{"formula": "Co1 Pt3", "sg": "No. 166", "xc": "DFT-LDA", "remark": "doubtful: it includes the strain energy of another functional's geometry", "formation energy [eV/atom]": 0.00}
{"formula": "Cs3 I1 O1", "sg": "No. 221", "xc": "MACE-MPA-0 (machine-learned potential)", "mean atomic volume [Å^3/atom]": 42.3}
{"formula": "N5 Nb1 Ta3 V1", "sg": "No. 156", "xc": "DFT (PBEsol)", "elastic tensor component C33 [GPa]": 854.0, "elastic tensor component C44 [GPa]": 244.1, "ν_VRH": 0.215, "longitudinal wave speed cL in a polycrystal [km s⁻¹]": 7.450, "polycrystalline transverse sound velocity [km s⁻¹]": 4.490, "Debye temperature ΘD from the average sound velocity [K]": 681.0}
{"formula": "Al8 As5 Sb3", "sg": "No. 160", "xc": "DFT (PBEsol)", "incompressibility [GPa]": 63}